With r2SCAN meta-GGA, we obtain for Mn at the coincidence-site interface formed by Cu(111) and wurtzite-type AlN(0001) with Al termination (Γ = 1/0.72 atoms/nm², 13:9 interface supercell, twisted by 13.9°, AlN lattice strained -2.2% and -2.2%) (remark: this method missed its lab check; an idealized interface, with no sites tried inside the AlN; the host has moments that may be an artifact; the conductor would break within itself first; includes a transfer of charge that parted faces wouldn't have) a Rice-Wang strengthening energy per solute atom (positive = strengthening, negative = embrittling), solute remaining on the AlN surface of 0.46 eV and a change in interfacial work of separation ΔW_sep per area, solute on the AlN side after fracture of 0.10 J/m².

With ωB97M-V//ωB97X-D3(BJ), we obtain for the gas-phase dissociative ionization e⁻ + Sn(CH2tBu)Cl3 → Sn(CH2tBu)Cl2⁺ + Cl + 2 e⁻ (remark: not checked against measurements) a 0 K thermochemical threshold energy of 11.12 eV.

With r2SCAN meta-GGA, we obtain for ZnBaGe [P63/mmc, No. 194] (r2SCAN-relaxed structure) an average Fermi velocity of 4.98 ×10⁵ m/s.

Calculations on the band of the Si-Cl stretch of Cl bonded to Si (mixed with the motion of the slab's own bonds; one mode per cell) at the reacting site after the step BCl3(g) → BCl2* + Cl* (at the two atoms of one dimer (bare Si and bare Si)) on Si(001)-(2×1):H surface (termination intact outside the sites involved) (slab model with a cell area of 2.4 nm²) with rev-vdW-DF2 (remark: not checked against measurements; the product may have lower forms) yield an infrared band strength per cell for out-of-plane polarisation of 16 km/mol.

With r2SCAN meta-GGA, we obtain for an O atom (bonded to 3 In and 1 Ga; to 2 In and 1 Ga without the defect; 3.74 Å from the defect) at interstitial H (charge -1; as a hydroxyl; nearest metals In at 2.6 Å, In at 2.6 Å, In at 2.8 Å, Zn at 3.1 Å and In at 3.2 Å) in In-Ga-Zn oxide (amorphous, 2:2:1 metal atomic ratio) (remark: not checked against measurements; a learned potential made the glass; metals trap two of the electrons, and in HSE06 such forms are almost never as stable as charge +1; includes a lasting rearrangement of the glass; without the cell's charged background, about 0.2 eV higher per unit of positive charge; with the core hole its sign may differ) an initial-state oxygen 1s core-electron binding energy minus its mean value in the film without defects of -0.14 eV and an initial-state chemical shift of the O 1s XPS binding energy from the same atom's defect-free value of 0.23 eV.

Calculations on one Cr atom on free-standing graphene with a Stone-Wales defect (where it lands, in a periodic sheet of 72 atoms) with r2SCAN+rVV10 (remark: the atom heals the defect) yield a work function of the atom-bearing side of 4.06 eV.

With harmonic transition-state theory on RPBE//rev-vdW-DF2, we obtain for transfer of the cyclo-CCHCHCHCHCH ligand from the Ru adatom of Ru(cyclo-CCHCHCHCHCH)* to the Ru(10-15) surface (remark: no saddle, and the path may rise further) a 200 °C forward rate constant, log10(k/s⁻¹) of 9.1, a 300 °C forward rate constant, log10(k/s⁻¹) of 9.7, a 400 °C forward rate constant, log10(k/s⁻¹) of 10.1 and a base-10 logarithm of the per-site reverse rate constant in s⁻¹ at 300 °C and unit coverages of 10.5.

Calculations on a Cl atom (in Cl3Si; bonded to Si, and to Si of the surface) of reacted SiCl4 (split into Cl3Si (on N and Si) and Cl (on Si)) on bare β-Si3N4(0001) (coverage 0.67 per nm²) with PBEsol ΔSCF on r2SCAN+rVV10 geometries (remark: not checked against measurements; the surface is metastable, as it has a lower form; other products may be lower) yield a Cl 2p3/2 core-level shift (CLS) from the line of Cl bound to Si in gas-phase SiCl4 of -0.13 eV.

With vdW-DF2, we obtain for GaEt3 adsorbed on bare Ti(0001) (coverage 0.84 × 10¹⁴ cm⁻², molecular state) (remark: the same calculation in r2SCAN+rVV10 missed its lab check; at best metastable, as a reacted form is lower in r2SCAN+rVV10) an adsorption energy E_ads (negative = exothermic) of -1.67 eV.

With r2SCAN with HSE06 band edges, we obtain for Sb(Mg) in rutile MgF2 (remark: an unsure finite-size correction; the host's gap may be too narrow) a transition level ε(2+/3+) measured from the VBM of 1.83 eV, a transition level ε(2+/3+) measured down from the CBM of 7.64 eV, a transition level ε(+/2+) measured from the VBM of 2.08 eV, a transition level ε(+/2+) measured down from the CBM of 7.38 eV, a transition level ε(3-/2-) measured from the VBM of 9.01 eV and a transition level ε(3-/2-) measured down from the CBM of 0.46 eV.

With DD-r2SCAN + one-dimensional multiphonon theory with HSE06 coupling, we obtain for Re on Zr's site in monoclinic ZrO2 [P21/c] (net spin 2 μB at charge -1 and 1 μB at charge -2, in a metastable form at charge -1) (remark: one charge is never the lowest (negative U); the spin is unsure; such values missed their lab check badly, and real capture can be far faster) a direct MPE electron capture cross section at room temperature (initial charge -1) of 5.8e-16 cm².

Calculations on the gas-phase ion-pair formation e⁻ + InO(OH) → InO⁺ (as loosely held pieces) + OH⁻ + e⁻ with CCSD(T)//ωB97X-D3(BJ) (remark: not checked against measurements) yield a 0 K thermochemical threshold energy of 10.21 eV.